Computed values

| formula | space group | case | method | electron work function [eV] |
|---|---|---|---|---|
| tetragonal PtCoW<sub>2</sub> | I4/mmm, no. 139 | (100) surface, 5.6 Å thick film | DFT (PBEsol) | 4.66 |